Computed values

alpha′-InAg3 in Pm-3m, no. 221, Ta_Ag defect, 1/24 substitution
functional: PBEsol
remark: doubtful
ΔE_sub: 1.34 eV